Computed values

Compound	System	Method	Remark	Result
gas-phase reaction SiF(CH3)3 → SiF(CH2)(CH3) + CH4	-	RPBE//PBE0-D3(BJ)	not checked against measurements	ΔH_298K of reaction 201.5 kJ/mol
the gas-phase reaction Rh(MeCp)(chd) → Rh(chd) + MeCp	chd: 1,3-cyclohexadiene	r²SCAN-D4//PBE0-D3(BJ)	not checked against measurements; a structure keeps a stray imaginary mode	ΔH_298K of reaction 436.6 kJ/mol
gas-phase reaction GeH3(NH2) → GeH2 + NH3	-	ωB97M-V//PBE0-D3(BJ)	not checked against measurements	ΔH_298K for the reaction 136.5 kJ/mol; ΔGr at 298 K and 1 bar 96 kJ/mol; ΔGr at 500 K and 1 bar 68 kJ/mol; ΔGr at 700 K and 1 bar 41 kJ/mol
homogeneous gas-phase CuI + CH₃ reaction producing a free copper atom plus CH₃I	-	PBE0-D3(BJ)//ωB97X-D3(BJ)	the same calculation in ωB97M-V missed its lab check on transition metals' reaction enthalpies	298 K reaction enthalpy 30.4 kJ/mol
the gas-phase reaction CH3CH2SH + Si(OH)3(Si(OH)3) → SiH(OH)3 + Si(OH)3(SCH2CH3)	second reactant: a molecular model of an oxygen vacancy, which is an Si-Si bond; surface modeled: silica	PW6B95-D3(BJ)//ωB97X-D3(BJ)	not checked against measurements	298 K reaction enthalpy -79.0 kJ/mol
gas-phase reaction AlH3 → AlH + H2	-	ωB97M-V//PBE0-D3(BJ)	this method missed its lab check	ΔH_298K of reaction 120.3 kJ/mol
the gas-phase reaction GaH2Cl → GaH + HCl	-	r²SCAN-D4//PBE0-D3(BJ)	not checked against measurements	ΔH_298K for the reaction 200.8 kJ/mol
gas-phase protolytic ligand exchange between IrF₆ and HN(CH₃)₂ forming Ir(N(CH₃)₂)F₅ and HF	-	PW6B95-D3(BJ)//ωB97X-D3(BJ)	the same calculation in ωB97M-V missed its lab check on transition metals' reaction enthalpies; spin-contaminated; strong spin-orbit coupling is left out	298 K reaction enthalpy -185.8 kJ/mol